First-principles data

compound & symmetry & case & functional & remark & result \\
\hline
α-cristobalite SiO2(101) with 4.9 single silanols per nm² & - & O atom (in C4H10AlO4; bonded to H and O; accepting an H bond from O, donating an H bond to O) of the adsorbed product of the step O-AlMe(OiPr)* + O3 → O-Al(OiPr)(CH2-OOOH)* (earlier: AlMe2(OiPr) monomer binds at O-H and loses Me as CH4), coverage 0.61 per nm² & r²SCAN ΔSCF on r²SCAN+rVV10 geometries & its lab check passed, but had no case like this; the product may have lower forms & initial-state contribution to the O 1s core-level shift relative to the substrate peak 2.13 eV \\
surface-hydroxylated m-HfO$_{2}$(-111) (2.3 OH_t and 2.3 OH_br per nm²) & - & O atom (bonded to H and O; donating an H bond to O) of intact adsorbed H2O2, surface concentration Γ = 0.76 nm⁻² & r²SCAN ΔSCF on r²SCAN+rVV10 geometries & not checked against measurements & initial-state part of the O 1s shift (relative to O bonded to H and O in gaseous H2O2) -0.14 eV \\
pristine molybdenum (110) substrate & - & O atom (bonded to C and Hf) of intact adsorbed Hf(OMe)4, surface concentration Γ = 0.89 nm⁻² & r²SCAN ΔSCF on r²SCAN+rVV10 geometries & not checked against measurements & initial-state part of the O 1s shift (relative to O bonded to C and Hf in gaseous Hf(OMe)4, after adding the adsorbate-free surface's work function) 1.23 eV \\
hydroxylated α-Al$_{2}$O$_{3}$(0001) surface with 15.3 bridging OH groups per nm² & - & O atom (in Cl3MoO; bonded to Mo) of the adsorbed product of the step O-H* + MoOCl4 → O-MoOCl3* + HCl, surface concentration Γ = 0.73 nm⁻² & r²SCAN ΔSCF on r²SCAN+rVV10 geometries & its lab check passed, but had no case like this; the product may have lower forms & initial-state contribution to the O 1s core-level shift relative to the substrate peak 2.21 eV \\
c-indium(III) oxide & - & $\mathrm{Ga_{In}}$-$\mathrm{C_{O}}$ complex, charge +2, on the In site with 6 O at 2.13 to 2.23 Å, atom: O with 1 C at 1.28 Å and 2 In at 2.26 to 2.40 Å, 1.3 Å from the defect & r²SCAN ΔSCF & such values missed their lab check & initial-state term of ΔE$_{B}$(O 1s) (defective minus perfect crystal) 2.73 eV \\
non-crystalline Al$_{2}$O$_{3}$ layer over a non-crystalline InGa$_{3}$Zn$_{2}$O$_{8}$ underlayer & - & O atom (bonded to 1 H at 0.99 Å, 1 Ga at 1.96 Å and 1 Zn at 2.21 Å; bonded to the added H; 4.0 Å into the amorphous InGa3Zn2O8 from the interface) at W on Ga's site with added H (charge +3; spin moment 1 μB; 2.7 Å into the amorphous InGa3Zn2O8 from the interface) in a stack & PBEsol ΔSCF on HSE06 geometries & atoms' shifts narrowly missed their lab check; one small model of the interface; includes a wider rearrangement of the stack; a lower structure may be missing & initial-state contribution to the O 1s core-level shift relative to the same atom without the defect 1.44 eV; contribution of final-state screening to the oxygen 1s XPS shift compared with the same atom without the defect 0.51 eV \\
SiO$_{2}$ on polar 4H-SiC surfaces & - & O atom (bonded to 2 Si at 1.61 to 1.67 Å with an angle of 118°; 1.7 Å from the defect's centre; 3.0 Å into the amorphous SiO2 from the interface at the Si face (0001) of 4H-SiC) at a Si dangling bond (backed by three O) (charge 0; spin moment 1 μB; 4.6 Å into the amorphous SiO2 from the interface at the Si face (0001) of 4H-SiC) in a stack & PBEsol ΔSCF on HSE06 geometries & atoms' shifts narrowly missed their lab check; one small model of the interface & initial-state contribution to the O 1s core-level shift relative to the same atom without the defect 0.08 eV; contribution of final-state screening to the oxygen 1s XPS shift compared with the same atom without the defect -0.18 eV \\
hydroxylated (0001) surface of hexagonal La$_{2}$O$_{3}$ with 10.0 OH groups per nm² & - & surface O atom (bonded to 6 La; 3.2 Å below the surface's top heavy atom; one of 2 alike) & r²SCAN ΔSCF on r²SCAN+rVV10 geometries & its lab check passed, but had no case like this; one of several forms of this termination; the surface is metastable, as it has a lower form; the substrate's O line converged slowly & initial-state contribution to the O 1s core-level shift relative to the substrate peak -0.17 eV \\
hydroxylated bixbyite Y2O3(111), with 3.1 bridging OH per nm² & - & O atom (in ClMoO2; bonded to Mo, and to Y of the surface; one of 2 alike) of the adsorbed product of the step O-H* + MoO2Cl2 → O-MoO2Cl* + HCl, coverage 0.52 per nm² & r²SCAN ΔSCF on r²SCAN+rVV10 geometries & not checked against measurements; the product may have lower forms & initial-state contribution to the O 1s core-level shift relative to O bonded to Mo in gas-phase MoO$_{2}$Cl$_{2}$ -1.42 eV \\
monoclinic zirconium dioxide & - & $\mathrm{Cl_{O}}$, charge -1, on the O site with 3 Zr at 2.05 to 2.16 Å, atom: O with 4 Zr at 2.06 to 2.28 Å, 4.4 Å from the defect & r²SCAN ΔSCF & such values missed their lab check & initial-state O 1s binding-energy shift with respect to the corresponding site in the pristine crystal 0.27 eV \\
(110) silicon with HfO$_{2}$ over an interlayer of SiO$_{2}$ & - & O atom (bonded to 2 Si at 1.61 to 1.67 Å with an angle of 139°; 3.3 Å from the defect's centre; 0.7 Å into the amorphous SiO2 from the Si/SiO2 interface at the channel's upper face) at a Si dangling bond (backed by three Si, a centre of the Pb family) (charge 0; spin moment 1 μB; 0.8 Å into the Si from the Si/SiO2 interface at the channel's upper face) in a stack & PBEsol ΔSCF on HSE06 geometries & atoms' shifts narrowly missed their lab check; one small model of the interface & initial-state contribution to the O 1s core-level shift relative to the same atom without the defect 0.00 eV; contribution of final-state screening to the oxygen 1s XPS shift compared with the same atom without the defect -0.02 eV \\
Al$_{2}$O$_{3}$-on-Al$_{0.25}$Ga$_{0.75}$N heterostructure with (0001) substrate orientation & - & O atom (bonded to 3 Al at 1.78 to 2.00 Å; 6.4 Å from the defect's centre; 5.0 Å into the amorphous Al2O3 from the interface at the Ga face (0001) of Al0.25Ga0.75N) at an O vacancy (charge +1; spin moment 1 μB; 3.2 Å into the amorphous Al2O3 from the interface at the N face (000-1) of Al0.25Ga0.75N) in a stack & PBEsol ΔSCF on HSE06 geometries & atoms' shifts narrowly missed their lab check; one small model of the interface; the glass has partly ordered & initial-state contribution to the O 1s core-level shift relative to the same atom without the defect 0.22 eV; contribution of final-state screening to the oxygen 1s XPS shift compared with the same atom without the defect -0.02 eV \\
NH$_{2}$- and NH-covered beta-phase Si$_{3}$N$_{4}$(0001) (6.0 and 6.0 per nm², respectively) & - & O atom (in O2; bonded to O, and to Si of the surface; accepting an H bond from N) of reacted O3 (split into O2 (on Si) and H2NO (with NH2 from the slab, with no bond to the surface)), surface concentration Γ = 0.67 nm⁻² & r²SCAN ΔSCF on r²SCAN+rVV10 geometries & not checked against measurements; other products may be lower & O 1s initial-state shift vs O bound to O in gaseous O$_{3}$ -2.66 eV \\
4H-SiC(0001) with a full monolayer of hydrogen atop the surface silicon atoms & - & O atom (in ClMoO2; bonded to Mo; one of 2 alike) of the adsorbed product of the step Si-H* + MoO2Cl2 → Si-MoO2Cl* + HCl, surface concentration Γ = 1.02 nm⁻² & r²SCAN ΔSCF on r²SCAN+rVV10 geometries & not checked against measurements; the product may have lower forms & initial-state contribution to the O 1s core-level shift relative to O bonded to Mo in gas-phase MoO$_{2}$Cl$_{2}$ -0.42 eV \\
pristine rhodium (111) substrate & - & O atom (in C2CoNO3; bonded to N) of reacted Co(CO)3(NO) (split into C2CoNO3 (on Rh) and CO (on Rh)), surface concentration Γ = 1.01 nm⁻² & r²SCAN ΔSCF on r²SCAN+rVV10 geometries & not checked against measurements; other products may be lower & initial-state component of the O 1s binding energy shift with respect to O bound to N in gaseous Co(CO)$_{3}$(NO), vacuum-referenced by adding the adsorbate-free surface's work function 0.07 eV \\
bare Si(100) p(2×2) surface with tilted dimers & - & O atom (in C5MoO5; bonded to C; O-C 1.14 Å) of reacted Mo(CO)6 (split into C5MoO5 (on Si) and CO (on Si)), surface concentration Γ = 0.85 nm⁻² & r²SCAN ΔSCF on r²SCAN+rVV10 geometries & not checked against measurements; other products may be lower & initial-state part of the O 1s shift (relative to O bonded to C in gaseous hexacarbonylmolybdenum) 0.53 eV \\
(111) facet of MgO, hydroxylated to 13.1 bridging OH per nm² & - & O atom (bonded to O and 3 Mg of the surface) of reacted atomic O (turned into HO2 (with OH from the slab, on Mg)), surface concentration Γ = 1.09 nm⁻² & r²SCAN ΔSCF on r²SCAN+rVV10 geometries & other products may be lower & initial-state contribution to the O 1s core-level shift relative to the substrate peak 2.19 eV \\
clean InP(110) surface & - & O atom (bonded to H and C) of intact adsorbed acetic acid, surface concentration Γ = 0.68 nm⁻² & r²SCAN ΔSCF on r²SCAN+rVV10 geometries & not checked against measurements & initial-state part of the O 1s shift (relative to O bonded to H and C in gaseous AcOH) 0.92 eV \\
beta-Ga2O3 & C2/m & interstitial O next to interstitial O, charge +2, on the O site with 3 Ga at 1.84 to 1.94 Å, atom: O with 2 O at 1.42 to 1.44 Å, part of the defect & r²SCAN ΔSCF & such values missed their lab check & initial-state O 1s binding-energy shift with respect to the O site average in the pristine crystal 5.80 eV \\
dimer-reconstructed Si$_{0.5}$Ge$_{0.5}$(100) bearing OH on Si and H on Ge in all dimers, in an alternating left-right pattern along the row & - & O atom (bonded to Mo; one of 2 alike) of intact adsorbed MoO2Cl2, surface concentration Γ = 0.82 nm⁻² & r²SCAN ΔSCF on r²SCAN+rVV10 geometries & not checked against measurements; one random arrangement of the alloy; at best metastable, as a reacted form is lower & initial-state contribution to the O 1s core-level shift relative to O bonded to Mo in gas-phase MoO$_{2}$Cl$_{2}$ -0.55 eV \\
clean GaAs(110) surface & - & O atom (bonded to H and C) of intact adsorbed acetic acid, surface concentration Γ = 0.74 nm⁻² & r²SCAN ΔSCF on r²SCAN+rVV10 geometries & not checked against measurements & initial-state part of the O 1s shift (relative to O bonded to H and C in gaseous AcOH) 1.25 eV \\
model 2 of the SiO$_{2}$/Si(110) interface & - & O atom (bonded to 2 Si at 1.64 Å with an angle of 128°; 3.6 Å from the defect's centre; 3.1 Å into the amorphous SiO2 from the interface) at a Si dangling bond (backed by three O) (charge 0; spin moment 1 μB; 3.5 Å into the amorphous SiO2 from the interface) in a stack & PBEsol ΔSCF on HSE06 geometries & atoms' shifts narrowly missed their lab check; one small model of the interface & initial-state contribution to the O 1s core-level shift relative to the same atom without the defect 0.01 eV; contribution of final-state screening to the oxygen 1s XPS shift compared with the same atom without the defect -0.01 eV \\
clean NiAl(110) surface & - & O atom (bonded to C and Si) of intact adsorbed Si(OEt)4, surface concentration Γ = 1.08 nm⁻² & r²SCAN ΔSCF on r²SCAN+rVV10 geometries & not checked against measurements; partly dissociated, with a bond stretched by over 18% & initial-state part of the O 1s shift (relative to O bonded to C and Si in gaseous Si(OEt)4, after adding the adsorbate-free surface's work function) 1.24 eV \\
Ru(0001) slab with an ordered (2×2) overlayer of O adatoms in threefold hcp positions (¼ monolayer) & - & O atom (bonded to C and Si; one of 2 alike) of intact adsorbed Si(OEt)4, surface concentration Γ = 0.99 nm⁻² & r²SCAN ΔSCF on r²SCAN+rVV10 geometries & not checked against measurements & initial-state part of the O 1s shift (relative to O bonded to C and Si in gaseous Si(OEt)4, after adding the adsorbate-free surface's work function) 1.77 eV \\
bare GaN(10-10) & - & O atom (in ClMoO2; bonded to Mo) of the adsorbed product of the step MoO2Cl2 → MoO2Cl* + Cl*, coverage 1.01 per nm² & r²SCAN ΔSCF on r²SCAN+rVV10 geometries & not checked against measurements; the product may have lower forms & initial-state contribution to the O 1s core-level shift relative to O bonded to Mo in gas-phase MoO$_{2}$Cl$_{2}$ -0.28 eV \\
cubic diamond (carbon) & - & $\mathrm{O_{C}}$-$\mathrm{Al_{C}}$ complex, charge +1, atom: O with 3 C at 1.62 Å and 1 Al at 1.75 Å, part of the defect & r²SCAN ΔSCF & such values missed their lab check & O 1s initial-state CLS vs. O_i (q = 0) 5.40 eV \\
bare TiN(100) & - & O atom (bonded to C and Hf, and to Ti of the surface; one of 4 alike) of intact adsorbed Hf(OMe)4, coverage 0.86 per nm² & r²SCAN ΔSCF on r²SCAN+rVV10 geometries & not checked against measurements & initial-state part of the O 1s shift (relative to O bonded to C and Hf in gaseous Hf(OMe)4, after adding the adsorbate-free surface's work function) 0.50 eV \\
amorphous HfO2 on amorphous SiO2 & - & O atom (bonded to 3 Hf at 2.05 to 2.29 Å; 2.8 Å from the defect's centre; 1.7 Å into the amorphous HfO2 from the interface) at Ti on Hf's site (charge -3; spin moment 1 μB; at the interface) in a stack & PBEsol ΔSCF on HSE06 geometries & atoms' shifts narrowly missed their lab check; one small model of the interface; includes a wider rearrangement of the stack; atoms move off their sites & initial-state contribution to the O 1s core-level shift relative to the same atom without the defect -1.10 eV; contribution of final-state screening to the oxygen 1s XPS shift compared with the same atom without the defect -0.77 eV \\
amorphous HfO2 on amorphous InGa3Zn2O8 & - & O atom (bonded to 1 H at 0.97 Å, 1 Ga at 1.84 Å and 1 In at 2.19 Å; bonded to the added H; 2.3 Å into the amorphous InGa3Zn2O8 from the interface) at C on O's site with added H (charge +4; spin moment 1 μB; 1.0 Å into the amorphous InGa3Zn2O8 from the interface) in a stack & PBEsol ΔSCF on HSE06 geometries & atoms' shifts narrowly missed their lab check; one small model of the interface; includes a wider rearrangement of the stack; atoms move off their sites; a lower structure may be missing & initial-state part of ΔE$_{B}$(O 1s) w.r.t. the mean E$_{B}$ of interior sites in amorphous InGa$_{3}$Zn$_{2}$O$_{8}$ with the defect absent 1.25 eV; final-state relaxation component of the oxygen 1s photoemission shift from the average line inside the amorphous InGa$_{3}$Zn$_{2}$O$_{8}$ before the defect is introduced 0.79 eV \\